Computed values

Al(CH3CH(CH2)CH3)3Cl adsorbed on Al-terminated NiAl(100); r²SCAN+rVV10//rev-vdW-DF2 (remark: the same calculation in rev-vdW-DF2 missed its lab check); formation energy taking Al(s), CH$_4$(g), HCl(g) and H$_2$(g) as the reference states: 4.99 eV
V_Ga near the SiO$_2$/GaN interface on the polar faces of GaN, 0.6 Å into the GaN from interface 1, the Ga face, (0001), of GaN against SiO2, at a site bonded to 3 N + 1 O, Fermi level at the VBM of GaN, against α-Ga; HISS (remark: one site in one model; a nearby site is lower; a lower state of another sort isn't counted; includes a wider rearrangement of the stack; a hybrid's energy for a metal is a doubtful reference; not checked against measurements); formation energy of the defect with charge q = -1: 9.55 eV; formation energy of the defect with charge q = -3: 15.58 eV
C$_2$H$_5$ on Ru(0001) with 1.9 preadsorbed MeCp ligands per nm², 1.59 nm² cell; rev-vdW-DF2 (remark: this method missed its lab check on clean surfaces); formation energy (reference species: CH$_4$(g), H$_2$(g)): 0.93 eV
HCO on Mo(321) with 1.2 preadsorbed C$_6$H$_6$ per nm², 1.67 nm² cell; rev-vdW-DF2 (remark: this method missed its lab check on clean surfaces); formation energy referenced to gas-phase CH$_4$, H$_2$O and H$_2$: 0.18 eV
AlH(N(CH3)2) adsorbed on Al/Ru-terminated RuAl(110); RPBE//rev-vdW-DF2 (remark: the same calculation in rev-vdW-DF2 missed its lab check); formation energy taking Al(s), CH$_4$(g), NH$_3$(g) and H$_2$(g) as the reference states: 0.21 eV
N on O's site near the interface of SiO2 on Si3N4, 0.3 Å into the amorphous Si3N4 from interface 2, at a site bonded to 2 Si, Fermi level at the VBM of amorphous Si3N4, against N2 molecules and O2 molecules; r2SCAN (remark: one site in one model; not checked against measurements); formation energy of the defect with charge q = +1: 5.26 eV; formation energy of the defect with charge q = 0: 4.90 eV; formation energy of the defect with charge q = -1: 5.81 eV
adsorbed SiH$_3$SiHSiH$_3$ on the Si-terminated CoSi$_2$(111) slab with a preadsorbed iPr-amd coverage of 1.3 nm⁻², 1.49 nm² cell, iPr-amd: N,N'-diisopropylacetamidinate; r²SCAN+rVV10//rev-vdW-DF2 (remark: the same calculation in rev-vdW-DF2 missed its lab check on clean surfaces; an adsorbed state may be short-lived); formation energy (reference species: SiH$_4$(g), H$_2$(g)): -0.92 eV
cyclo[CCCHCHCH] adsorbed on Al/Cu-terminated θ-CuAl2(101); r²SCAN+rVV10//rev-vdW-DF2 (remark: the same calculation in rev-vdW-DF2 missed its lab check); formation energy (reference species: CH$_4$(g), H$_2$(g)): 6.92 eV
substitutional fluorine impurity (F_O) in amorphous In-Ga-Zn-O of composition In:Ga:Zn = 3:1:1, at an O site originally bonded to In at 2.12 Å, In at 2.24 Å, In at 2.34 Å, In at 2.37 Å, Fermi level at the conduction band minimum, against ½F2 and ½O2; HISS (remark: a learned potential made the glass; not checked against measurements; one site in one model; includes a lasting rearrangement of the glass); formation energy at charge +1: -1.27 eV
SiCH2CHCH2 on the Ni/Si-terminated NiSi(010) surface (b < a < c setting); r²SCAN+rVV10//rev-vdW-DF2 (remark: the same calculation in rev-vdW-DF2 missed its lab check); formation energy referenced to gas-phase CH$_4$, SiH$_4$ and H$_2$: 1.25 eV
NH$_2$NH on Rh(211) with 1.7 preadsorbed MeCp ligands per nm², 1.78 nm² cell; rev-vdW-DF2 (remark: this method missed its lab check on clean surfaces; the layer has a lower arrangement that the search missed); formation energy (reference species: NH$_3$(g), H$_2$(g)): 0.55 eV
interstitial H near the SiO$_2$/Si$_{0.75}$Ge$_{0.25}$(110) interface, with the Si$_{0.75}$Ge$_{0.25}$ strained to Si, 9.5 Å into the Si0.75Ge0.25 from interface 2, bonded to 2 Si at charge +1, bonded to 1 Si at charge -1, Fermi level at the VBM of Si0.75Ge0.25, against H2 molecules; r2SCAN (remark: one site in one model; not checked against measurements); formation energy of the defect with charge q = +1: 1.27 eV; formation energy of the defect with charge q = 0: 1.72 eV; formation energy of the defect with charge q = -1: 1.83 eV
CHCHCHCHCCH adsorbed on Hf/N-terminated HfN(100); optB88-vdW//rev-vdW-DF2 (remark: the same calculation in rev-vdW-DF2 missed its lab check); formation energy (reference species: CH$_4$(g), H$_2$(g)): 6.23 eV
CH2 adsorbed on Al-terminated Al3Ti(110) precovered with 12.1 C per nm², 1.4 nm² cell; rev-vdW-DF2 (remark: this method missed its lab check on clean surfaces; the surface itself rearranges; the layer rearranges into a lower form than its reference; an adsorbed state may be short-lived; the search may have missed a lower arrangement of the layer; may include a further rebuilding of the surface); formation energy (reference species: CH$_4$(g), H$_2$(g)): -0.53 eV; adsorption energy relative to that on the clean surface (positive = destabilized): -1.35 eV
cyclo[CCHCHCHCHCH] adsorbed on Si-terminated Mo5Si3(110); optB88-vdW//rev-vdW-DF2 (remark: the same calculation in rev-vdW-DF2 missed its lab check); formation energy (reference species: CH$_4$(g), H$_2$(g)): 5.94 eV
Al(C2H5)Cp adsorbed on Al/Cu-terminated η2-CuAl(001) (axes b < c < a); RPBE//rev-vdW-DF2 (remark: the same calculation in rev-vdW-DF2 missed its lab check); formation energy, ΔE$_{form}$, using solid Al, CH$_4$ gas and H$_2$ gas as references: 8.23 eV
adsorbed CH$_2$C(O)CCO on Ir(211) with preadsorbed O at 3.7 atoms/nm², 1.09 nm² cell; rev-vdW-DF2 (remark: this method missed its lab check on clean surfaces); formation energy referenced to gas-phase CH$_4$, H$_2$O and H$_2$: 5.46 eV; adsorption energy relative to that on the clean surface (positive = destabilized): 0.99 eV
Sc_Al point defect close to the interface of amorphous Al$_2$O$_3$ on amorphous InGaZnO$_4$, 0.5 Å into the amorphous Al2O3 from interface 2, at a site bonded to 4 O, Fermi level at the VBM of amorphous InGaZnO4, against hcp Sc and fcc Al; r2SCAN (remark: one site in one model; not checked against measurements); formation energy of the defect with charge q = 0: -0.31 eV
CH$_3$CH$_2$CH on the Mo/Si-terminated (110) surface of tetragonal MoSi$_2$; r²SCAN+rVV10//rev-vdW-DF2 (remark: the same calculation in rev-vdW-DF2 missed its lab check); formation energy (reference species: CH$_4$(g), H$_2$(g)): 1.75 eV
near-interfacial V_Si center in an Al$_2$O$_3$-on-Si(001) stack, 1.8 Å into the Si from interface 2, the lower (001) face of Si against Al2O3, at a site bonded to 4 Si, Fermi level at the VBM of Si, against Si; HISS (remark: one site in one model; includes a wider rearrangement of the stack; not converged with the cell's size; not checked against measurements); formation energy of the defect with charge q = +2: 1.94 eV
a C vacancy near the interface of nitrided SiO2 on the polar faces of 4H-SiC, 1.3 Å into the 4H-SiC from interface 1, the Si face, (0001), of 4H-SiC against nitrided SiO2, at a site bonded to 4 Si, Fermi level at the VBM of 4H-SiC, against graphite; HISS (remark: one site in one model; not checked against measurements); formation energy of the defect with charge q = 0: 4.54 eV; formation energy of the defect with charge q = -1: 7.74 eV; formation energy of the defect with charge q = -2: 11.38 eV
interstitial fluorine in amorphous gallium zinc oxide (Ga:Zn = 1:2), at a site where it rests at charge -1 as a fluoride ion, with F bonded to Ga at 1.92 Å, Zn at 2.25 Å, Zn at 2.31 Å, Fermi level at the conduction band minimum, against ½F2; r2SCAN (remark: a learned potential made the glass; not checked against measurements; one site in one model; includes a lasting rearrangement of the glass); formation energy at charge -1: -3.08 eV
low-density amorphous InGaZnO$_4$ (5.24 g/cm³) with one O atom replaced by Cl, at an O site originally bonded to Ga at 1.86 Å, Ga at 1.90 Å, Zn at 2.03 Å, Zn at 2.27 Å, Fermi level at the conduction band minimum, against ½Cl2 and ½O2; HSE06 (relaxed in HSE06) (remark: a learned potential made the glass; not checked against measurements; one site in one model; it settled at another place or with other bonds; includes a lasting rearrangement of the glass); formation energy at charge +1: 1.69 eV
substitutional chlorine impurity (Cl_O) in amorphous In-Ga-Zn-O of composition In:Ga:Zn = 5:1:6, at an O site originally bonded to Ga at 1.82 Å, In at 2.13 Å, In at 2.19 Å, Fermi level at the conduction band minimum, against ½Cl2 and ½O2; HSE06 (relaxed in HSE06) (remark: a learned potential made the glass; not checked against measurements; one site in one model; the ion has left its site, so it's more like an interstitial near a neutral vacancy; includes a lasting rearrangement of the glass); formation energy at charge -1: 3.77 eV
interstitial-type O defect near the boundary of non-crystalline Al$_2$O$_3$ on non-crystalline In$_3$GaZn$_2$O$_8$, 2.7 Å into the amorphous In3GaZn2O8 from interface 1, bonded to 1 In + 1 O + 1 Zn at charge +1, bonded to 2 Ga + 1 In at charge -2, Fermi level at the VBM of amorphous In3GaZn2O8, against O2 molecules; r2SCAN (remark: one site in one model; not converged with the cell's size; not checked against measurements); formation energy of the defect with charge q = -2: 2.18 eV
interstitial C near the interface of HfO2/SiO2 on Si(001) (model 2), 0.1 Å into the amorphous SiO2 from interface 3, the second interface of SiO2 with HfO2, bonded to 2 O + 1 Si at charge +2, bonded to 1 Hf + 1 O + 1 Si at charge -1, Fermi level at the VBM of Si, against graphite; r2SCAN (remark: one site in one model; includes a wider rearrangement of the stack; not converged with the cell's size; not checked against measurements); formation energy of the defect with charge q = +2: 3.43 eV; formation energy of the defect with charge q = +1: 3.80 eV
SiHI$_2$ adsorbed on Si-terminated Mo$_3$Si(110) precovered with 14.8 F per nm², 1.35 nm² cell; r²SCAN+rVV10//rev-vdW-DF2 (remark: the same calculation in rev-vdW-DF2 missed its lab check on clean surfaces; the surface itself rearranges; the layer rearranges into a higher form than its reference, and a lower one may exist; the layer has a lower arrangement that the search missed; may include a further rebuilding of the surface); formation energy referenced to gas-phase HI, SiH$_4$ and H$_2$: -1.69 eV
interstitial H near the interface of amorphous Al2O3 on amorphous SiO2, 4.3 Å into the amorphous SiO2 from interface 2, bonded to 1 O at charge +1, bonded to 1 Si at charge -1, Fermi level at the VBM of amorphous Al2O3, against H2 molecules; HSE06 (remark: one site in one model; its rebonding leaves an atom further out short of a bond; the H stays a proton, with its electrons on the stack's own atoms; not checked against measurements); formation energy of the defect with charge q = 0: 2.01 eV
cyclo[CCHCHCHCHCH] adsorbed on the mixed Si/Ti termination of C54-TiSi$_2$(131), axes labelled a < b < c; optB88-vdW//rev-vdW-DF2 (remark: the same calculation in rev-vdW-DF2 missed its lab check); formation energy (reference species: CH$_4$(g), H$_2$(g)): 5.23 eV
vacant O site near the boundary between non-crystalline La$_2$O$_3$ and non-crystalline HfO$_2$, 5.2 Å into the amorphous HfO2 from interface 2, at a site bonded to 3 Hf, Fermi level at the VBM of amorphous La2O3, against O2 molecules; HSE06 (remark: one site in one model; includes a wider rearrangement of the stack; not converged with the cell's size; a lower structure may be missing; not checked against measurements); formation energy of the defect with charge q = +2: -1.04 eV
substitutional chlorine impurity (Cl_O) in amorphous In-Ga-Zn-O of composition In:Ga:Zn = 3:2:1, at an O site originally bonded to Ga at 1.88 Å, Ga at 1.89 Å, In at 2.25 Å, In at 2.29 Å, Fermi level at the conduction band minimum, against ½Cl2 and ½O2; HSE06 (remark: a learned potential made the glass; not checked against measurements; one site in one model; includes a lasting rearrangement of the glass); formation energy at charge +1: 2.16 eV
Zn_Hf point defect close to the interface of amorphous HfO$_2$ on amorphous InGa$_3$Zn$_2$O$_8$, 2.5 Å into the amorphous HfO2 from interface 2, at a site bonded to 6 O, Fermi level at the VBM of amorphous InGa3Zn2O8, against hcp Zn and hcp Hf; HSE06 (remark: one site in one model; includes a wider rearrangement of the stack; a hybrid's energy for a metal is a doubtful reference; not checked against measurements); formation energy of the defect with charge q = +3: 4.52 eV; formation energy of the defect with charge q = +2: 5.48 eV; formation energy of the defect with charge q = +1: 7.19 eV